First-principles data

Within r2SCAN+rVV10 with HSE06 band edges, Fm-3m ZrO2(110) on F-43m ZnTe(110) is found to have a valence offset (film less substrate) of -2.77 eV and a conduction offset (film less substrate) of 0.187 eV.
trigonal GeO₂(101̄0) with a trigonal SrMg₂Sb₂(0001) overlayer, coincidence cell 2 was studied in r2SCAN+rVV10 with HSE06 band edges, where its valence offset (film less substrate) equals 4.49 eV.
cubic SrTiO₃(110) with an orthorhombic Ag₂SO₄(011) overlayer was studied in r2SCAN+rVV10 with HSE06 band edges, where its valence offset (film less substrate) equals -0.561 eV and its conduction offset (film less substrate) equals -0.734 eV.
P63/mmc BN(0001) on F-43m ScNiSb(110) was studied in r2SCAN+rVV10 with HSE06 band edges, where its valence offset (film less substrate) equals -3.17 eV and its conduction offset (film less substrate) equals 1.99 eV.
Within r2SCAN+rVV10 with HSE06 band edges, rock-salt LiH(100) with a cubic AlP(110) overlayer, coincidence cell 2 is found to have a valence offset (film less substrate) of 0.651 eV and a conduction offset (film less substrate) of -1.05 eV.
tetragonal CuGaS₂(101) with a rhombohedral KPrO₂(0001) overlayer, coincidence cell 2 was studied in r2SCAN+rVV10 with HSE06 band edges (remark: 4f levels left out), where its valence offset (film less substrate) equals 1.34 eV and its conduction offset (film less substrate) equals 4.18 eV.
Within r2SCAN+rVV10 with HSE06 band edges, hexagonal BN(0001) with a zinc-blende ZnTe(110) overlayer, coincidence cell 2 is found to have a valence offset (film less substrate) of 1.43 eV and a conduction offset (film less substrate) of -2.05 eV.
Within r2SCAN+rVV10 with HSE06 band edges, Fm-3m PbF2(110) on Pm-3m BaZrO3(110) is found to have a valence offset (film less substrate) of -0.504 eV and a conduction offset (film less substrate) of 0.245 eV.
Within r2SCAN+rVV10 with HSE06 band edges, cubic InP(110) with a tetragonal Ba₂OTe(001) overlayer is found to have a valence offset (film less substrate) of -0.0698 eV and a conduction offset (film less substrate) of 0.964 eV.
Within r2SCAN+rVV10 with HSE06 band edges, tetragonal BaTiO₃(100) with a tetragonal MnO₂(100) overlayer is found to have a valence offset (film less substrate) of 0.195 eV and a conduction offset (film less substrate) of -1.31 eV.
Pnma SnSe(100) on F-43m ZnSe(110) was studied in r2SCAN+rVV10 with HSE06 band edges, where its valence offset (film less substrate) equals 1.41 eV and its conduction offset (film less substrate) equals 0.0492 eV.
Within r2SCAN+rVV10 with HSE06 band edges, cubic InAs(110) with a cubic TiCoSb(110) overlayer is found to have a valence offset (film less substrate) of 0.0731 eV and a conduction offset (film less substrate) of 1.18 eV.